Formula & Symmetry & System & Method & Remark & Result \\
\hline
rhombohedral BaAl2TiO6 & R3 & 67% unlike-species pairs, R3 ordering & rigid-ion Morse (force field) & - & shear modulus (Hill average) 42.08 GPa; Young's modulus (Hill average) 110.2 GPa; highest zone-centre vibration of the computed cell 814.1 cm⁻¹; energy relative to the R-3 order with 67% unlike pairs 9.434 meV/atom; Poisson's ratio (Hill average) 0.309; longitudinal speed of sound in a polycrystal 6.137 km/s \\
ScInN2 & R-3m & - & TPSS & - & mean electron effective mass 0.69 m_e \\
monoclinic RuNiCo4 & C2/m & - & r²SCAN & - & density of states within about 0.2 eV of the Fermi level 0.978 states/eV per atom; spin polarisation near the Fermi level -55.99 %; largest spin moment on one atom 2.056 μB \\
monoclinic C26H10F4S4 & P2_1/c & P = 2 GPa & RS-DDH & - & theoretical band gap 3.1 eV \\
RhPt8 & I4/mmm & -1.5% uniaxial strain along [001] & vdW-DF-cx & - & density of states within about 0.2 eV of the Fermi level 1.894 states/eV per atom \\
monoclinic Co3Pt2Cu & C2/m & biaxial ε∥ = -1.5%, (001) plane & r²SCAN & - & net magnetic moment 1.0 μB/atom \\
monoclinic AlAu3O6 & C2/m & +0.5% strain applied along the [010] axis & r²SCAN & doubtful: two programs disagree under PBEsol & volume 12 Å³/atom \\
Zr7AlN2 & Fm-3m & - & BLYP & - & volume 19 Å³/atom \\
PtCu6Al7 & P2/m & - & r²SCAN & - & mean distance from the Pt site to its 8 nearest neighbours 2.618 Å \\
tetragonal Sn2SiGeO8 & I-4m2 & - & SevenNet-l3i5+D3(BJ) (machine-learned potential) & - & bulk modulus 191 GPa \\
orthorhombic NbRh5 & Cmmm & biaxial ε∥ = -2.4%, (010) plane & WC & - & density of states within about 0.2 eV of the Fermi level 0.851 states/eV per atom \\
tetragonal Rb2CaSnTe4 & I-42m & - & r²SCAN & - & bulk modulus 16 GPa \\